{"formula": "a-In-Zn-O (cation ratio In:Zn = 5:1)", "case": "O atom (bonded to 4 In at 2.11 to 2.36 Å), defect-free quenched configuration #3", "xc": "HSE06 on r2SCAN geometries", "remark": "such values missed their lab check; a learned potential made the glass", "quadrupole coupling C_Q of ¹⁷O [MHz]": 2.15}